Computed values

| Compound | System | Functional | Remark | Result |
|---|---|---|---|---|
| Si(110), with one F on each top Si atom | etch step (*Si)(*SiF)2SiF + H2O(g) + H2O(g) → (*Si)(*SiF)2Si(OH) + HF(g) + H2O(g) (H2O replacing F, with a second H2O as the proton's relay), 1.25 nm² cell | r²SCAN+rVV10 | this method missed its lab check on barriers; a higher saddle may lie on the way | activation barrier (from the adsorbed state) 0.89 eV; transition-state energy (relative to the separated reactants) -0.27 eV; reverse barrier (from the adsorbed products) 0.12 eV; overall barrier (largest rise from any state to a later one, desorption included) 1.36 eV |
| amorphous SiO2 with 4.1 OH/nm² | reaction O-H* + SiMe3(NMe2) → O-SiMe3* + HNMe2 (first ligand exchange), 1.45 nm² surface cell | ωB97M-V//r²SCAN+rVV10 | r2SCAN+rVV10 missed its lab check on barriers; a barrierless path may exist; a higher saddle may lie on the way; one patch of a glass that a learned potential made; the saddle covers only a later part of the step | activation barrier (from the start of the path) 0.68 eV; transition-state energy (relative to the separated reactants) -0.68 eV; reverse barrier (from the adsorbed products) 0.86 eV; overall barrier (largest rise from any state to a later one, desorption included) 0.68 eV |